Computed values

SCAN predicts that the (100) surface of Ag2Al2SSe3 (space group C2) (10.8 Å film) has a computed VBM–CBM gap of 2.07 eV. HSE06 gives ordered Mg0.5Cd0.5S0.75Se0.25 (space group Pmmm) a computed VBM–CBM gap of 0.87 eV. PBEsol+DMFT predicts that the (001) face of Cu1 S2 Sr1 (space group Cmcm) (6.8 Å film) has a computed VBM–CBM gap of 0.00 eV. vdW-DF2 gives the (100) face of P3 Tc2 (space group C2/m) (20.4 Å film) a computed VBM–CBM gap of 0.00 eV. r2SCAN gives TiRh (space group P4/mmm) a computed VBM–CBM gap of 0.00 eV. Experimentally, TiRh (phase not stated) has a band gap of 0 eV (a metal, no gap). rVV10 predicts that Al2 Te5 (space group C2/m) has a computed VBM–CBM gap of 0.85 eV. HSE06 gives ordered CdS0.25Se0.75 (space group Amm2) a computed VBM–CBM gap of 1.57 eV. r2SCAN+rVV10 predicts that the (10-10) surface of CaMgSc2Zn4 (space group R-3m) (4.1 Å film) has a computed VBM–CBM gap of 0.00 eV. PBEsol predicts that Sc4SnS3 (space group Cmmm) has a computed VBM–CBM gap of 0.00 eV. SCAN+rVV10 predicts that the (010) face of Ga1 O1 (space group Immm) (4.0 Å film) has a computed VBM–CBM gap of 2.88 eV. HSE06 predicts that the (101) surface of TaNb9 (space group P4/mmm) (9.6 Å film) has a computed VBM–CBM gap of 0.00 eV. HISS gives the (110) face of Bi1 Na2 Rb1 (space group Fm-3m) (8.5 Å film) a computed VBM–CBM gap of 0.31 eV.